With HSE06, we obtain for substitutional sodium on the cobalt site in L10 CoPt (sublattice concentration 1/16) an electronic DOS in a window of about ±0.4 eV centered on the Fermi energy of 0.401 states/eV per atom, a spin polarisation in the vicinity of the Fermi level of -48.77 % and a maximum spin magnetic moment on a single atom of 2.393 μ_B.
With LDA (VWN), we obtain for Au substituting for Pt in 1T-PtSe2 (P-3m1) (1 in 9) an electronic DOS in a window of about ±0.4 eV centered on the Fermi energy of 0.333 states/eV per atom.
With BEEF-vdW, we obtain for Pb at the Si position (Pb_{Si}) (9-fold site) in BaRh6Si4 (P-6m2, No. 187) (sublattice concentration 1/12) an electronic DOS in a window of about ±0.4 eV centered on the Fermi energy of 0.400 states/eV per atom.
Calculations on a neutral Ti-on-Al antisite in TiGaAl (I41/amd) (24-atom cell) with r2SCAN+D3(BJ) yield an electronic DOS in a window of about ±0.4 eV centered on the Fermi energy of 0.500 states/eV per atom.